Calculated properties

Calculations on Bi₂OS₂ (P4/nmm, no. 129) with optB86b-vdW yield a ρ of 7.55 g/cm³ and an E_compound − E_competing phases of -5 meV per atom.

With r²SCAN+rVV10, we obtain for Li₂MgSnTe₄ (I4̄2m, no. 121) a magnetic moment per atom of 0.00 μB per atom.